{"formula": "Au1 In1 Rb4 Sn3", "sg": "Cc, No. 9", "xc": "r²SCAN", "cell volume per atom [A^3/atom]": 40}
{"formula": "AgBiRuO4", "sg": "P1", "xc": "r2SCAN+rVV10", "total magnetic moment per atom [μB per atom]": 0.0}